DFT results

Compound; Symmetry; System; experiment; Method; Remark; E_form [eV]
Na₃BiSe₄; No. 217; neutral vacancy on the Bi sublattice (V_Bi), 32-atom cell, from the pure elements; -; DFT (r2SCAN); -; 0.77
In₂GaAlO₆; No. 187; neutral In self-interstitial (Inᵢ), 30-atom cell, from the pure elements; -; DFT (PBEsol); doubtful; 6.09
InGaAl₂Se₆; No. 1; neutral vacancy on the Se sublattice (V_Se) (site 2 of 6), 30-atom cell, from the pure elements; -; PET-MAD-S 1.6 (machine-learned potential); -; 1.82
Ge3As4; P31c; neutral Ge vacancy (site 2 of 2), 28-atom cell, Ge-rich; -; MS2; doubtful: it includes the strain energy of another functional's geometry; 0.88
L10 VIr; -; neutral interstitial B atom (Bᵢ), under +0.75% of biaxial strain in the (001) plane, 32-atom cell, Ir-rich; -; DFT-LDA; doubtful: it includes the strain energy of another functional's geometry; -0.27
Ta₅AuS; No. 216; neutral vacancy on the Au sublattice (V_Au), 28-atom cell, from the pure elements; -; PET-OMat-S (machine-learned potential); -; 1.76
carbon (C); No. 69; neutral vacancy (V_C), 24-atom cell, from the pure elements; C (graphite, P63/mmc): vacancy formation energy = 7 eV (experimental estimate); PET-OMat-S (machine-learned potential); doubtful: it includes the strain energy of another functional's geometry; 7.48
AuZn; P63/mmc; neutral Au-on-Zn antisite, 32-atom cell, Au-rich; -; DFT (PBEsol); -; 0.39
WMoSe₃Te; No. 156; neutral vacancy on the Se sublattice (V_Se) (site 2 of 3), 24-atom cell, from the pure elements; -; MACE-MPA-0 (machine-learned potential); doubtful: it includes the strain energy of another functional's geometry; 2.43
Ba₂ZrPbO₆; No. 225; neutral Pb on the Ba site (Pb_Ba), 40-atom cell, from the pure elements; -; MACE-MPA-0+D3(BJ) (machine-learned potential); -; 4.38
NbMoC₂; No. 25; neutral vacancy on the Mo sublattice (V_Mo), 32-atom cell, from the pure elements; -; DFT (r2SCAN); -; 4.79
BiSb₅Te₉; No. 1; neutral vacancy on the Sb sublattice (V_Sb) (site 5 of 5), 30-atom cell, from the pure elements; -; MACE-MPA-0 (machine-learned potential); doubtful: it includes the strain energy of another functional's geometry; 0.89
rutile GeO2; P42/mnm; neutral Ge vacancy, 24-atom cell, O-rich; -; RPBE; doubtful: it includes the strain energy of another functional's geometry; 6.10
Cu3Ge; P-6m2; neutral Cu-on-Ge antisite, 36-atom cell, Cu-rich; -; DFT (PBEsol); doubtful; -0.31
CdZnP₂S₆; No. 5; neutral S self-interstitial (Sᵢ), 30-atom cell, from the pure elements; -; PBE+D3; doubtful: it includes the strain energy of another functional's geometry; 1.86
Zr2GaBiTe2; P-4m2; neutral Ga-on-Te antisite, 24-atom cell, from the pure elements; -; DFT (PBEsol); -; 1.52